isolated neutral Zn–Te atom pair, lowest electronic state found, relative to the separate atoms
functional: scalar-relativistic Hartree-Fock
remark: not checked against measurements
interaction energy (0.3 Å apart): 9502.9 eV
interaction energy (0.35 Å apart): 6388.2 eV
interaction energy (0.4 Å apart): 4501.8 eV
interaction energy (0.45 Å apart): 3194.2 eV
interaction energy (0.5 Å apart): 2275.2 eV
interaction energy (0.6 Å apart): 1245.9 eV